Calculated properties

crystal; case; method; remark; average length of the S–W bonds anchoring the molecules to the surface [angstrom]; mean Bader charge summed over the atoms of a molecule's largest adsorbed fragment [e]; difference in cell dipole moment, inhibited minus uninhibited surface (positive if its positive end points outward) [e Å]
pristine W(110); full inhibitor layer of methanethiol (bound by MeSH → CH3S* + ½ H2), 1.48 nm² cell, 8.1 molecules per nm²; r²SCAN+rVV10; its electronic state is in doubt; 2.52; -0.59; 1.88